Calculated properties

When SrGa4(103) [I4/mmm]/AlInN2(110) [Pmc21] [wurtzite (10-10)] is calculated with r2SCAN+rVV10 (remark: this method failed a lab check: work of separation), the work of separation is 1.64 J m-2.

When NbSi3 on amorphous ZrO2 is calculated with DFT-r2SCAN (remark: a learned potential made the glass; this method failed a lab check: effective work function on HfO₂), the effective metal work function is 3.90 eV.

We ran DFT-r2SCAN on Y5Pb3 (P63/mcm) and found that its ρ is 7.52 g/cm3, its E_hull (compound itself excluded from the hull) is -73 meV atom⁻¹, its cohesive energy per atom is 4.38 eV/atom and its density of states at the Fermi level is 0.50 per eV per atom.

We ran r2SCAN+rVV10 on MgWO4(110) [P2/c]/BaSnO3(110) [Pm-3m], lattice match 2 and found that its work of separation is 1.31 J m-2, its minimum distance across the interface d_min is 1.92 Å and its interface dipole potential step ΔV is 0.297 eV.